Computed values

According to PET-OMat-S (machine-learned potential), Y4HfZr3O14 (R-3m) (-1.5% biaxial strain in the (0001) plane) has an energy difference ΔE with respect to the unstrained lattice of 5.685 meV/atom and a mean in-plane stress σ_∥ (positive = tensile) of -4.716 GPa.
According to GFN1-xTB (tight binding), Bi8Te3 (R-3m) (-0.5% (0001) biaxial strain) has an energy difference ΔE with respect to the unstrained lattice of 0.346 meV/atom and a mean in-plane stress σ_∥ (positive = tensile) of -0.329 GPa.
At the MACE-MPA-0 (machine-learned potential) level, Mn2SrN3 (Cmcm) (-2.25% biaxial strain parallel to (010), zero out-of-plane strain) shows an energy difference ΔE with respect to the unstrained lattice of 7.440 meV/atom and a mean in-plane stress σ_∥ (positive = tensile) of -4.007 GPa.
According to vdW-DF3-opt1, nevskite (bismuth monoselenide) (P-3m1) (uniaxially strained by -1.5% along [1-100]) has an energy difference ΔE with respect to the unstrained lattice of 0.971 meV/atom and a σ (uniaxial, tension positive) of -0.740 GPa.